Simulation summary

Formula & System & Method & Remark & Result \\
\hline
gaseous CF3CHO & name: trifluoroacetaldehyde & PBE0-D3(BJ)//ωB97X-D3(BJ) & this method's mean absolute error is over its lab check's limit & EA_ad 0.59 eV \\
gaseous TaH2F & name: fluorodihydridotantalum & ωB97M-V//ωB97X-D3(BJ) & not checked against measurements; a ground state's spin is unsure & EA_ad 0.64 eV; negative-ion vertical detachment energy 0.98 eV \\
gaseous In(SiCl3)Cl & name: chloro(trichlorosilyl)indium & ωB97M-V//ωB97X-D3(BJ) & not checked against measurements & EA_ad 3.25 eV \\
gaseous MoO2(NMe2)2 & name: bis(dimethylamido)dioxomolybdenum & B2GP-PLYP-D3(BJ)//ωB97X-D3(BJ) & not checked against measurements & EA_ad 0.68 eV; negative-ion vertical detachment energy 1.35 eV \\
gaseous OSFO2 & - & ωB97M-V//ωB97X-D3(BJ) & not checked against measurements & EA_ad 5.22 eV \\
gaseous SiH3Br & name: bromosilane & PBE0-D3(BJ)//ωB97X-D3(BJ) & not checked against measurements; the ion is at best metastable & EA_ad 0.10 eV; negative-ion vertical detachment energy 2.05 eV \\
gaseous SiCl3SiCl2SiCl2 & - & ωB97M-V//ωB97X-D3(BJ) & not checked against measurements & EA_ad 3.37 eV \\
gaseous B(CF3)Cl & name: chloro(trifluoromethyl)boron & ωB97M-V//ωB97X-D3(BJ) & not checked against measurements; a ground state's spin is unsure & EA_ad 1.62 eV \\
gaseous CF3CH2CHF2 & name: 1,1,1,3,3-pentafluoropropane & ωB97M-V//ωB97X-D3(BJ) & not checked against measurements; the ion is at best metastable & adiabatic electron affinity (rearranged anion) -0.42 eV; vertical detachment energy of the isomerized anion 2.04 eV \\
gaseous Hf(NMe2)3(OH) & name: tris(dimethylamido)(hydroxo)hafnium & B2GP-PLYP-D3(BJ)//ωB97X-D3(BJ) & not checked against measurements; more diffuse functions might bind the anion more; the ion is at best metastable & EA_ad -0.64 eV; negative-ion vertical detachment energy 0.22 eV \\
gaseous Mo(OAc)2 & name: bis(acetato)molybdenum & PBE0-D3(BJ)//ωB97X-D3(BJ) & not checked against measurements; a ground state's spin is unsure & EA_ad 0.33 eV; negative-ion vertical detachment energy 2.37 eV \\
gaseous MnBr(CO)2 & name: bromodicarbonylmanganese & ωB97M-V//ωB97X-D3(BJ) & not checked against measurements; a ground state's spin is unsure; spin-contaminated & EA_ad 1.62 eV; negative-ion vertical detachment energy 2.16 eV \\